Calculated properties

r2SCAN molecular dynamics predicts that the recoil ejection of Hf from the surface of fluorinated monoclinic HfO2(001), with 7.6 bridging F per nm² (kick 25° from the outward normal at a random open azimuth to the Hf atom, which has 4 Hf-O and 2 Hf-F bonds to the surface and lies 1.13 Å below the highest atom, 1.06 nm² cell at 0 K, one trajectory after a recoil of 30.67 eV, the departing fragment being the kicked atoms with any ligands that hung on them, less any that have broken away) (remark: may be off, as the trajectory didn't conserve energy well) has a rise of the departing fragment (at 288.87 fs) of 6.50 Å, a rise of the departing fragment (at 322.61 fs) of 7.01 Å and a rise of the departing fragment (at 375.05 fs) of 7.50 Å.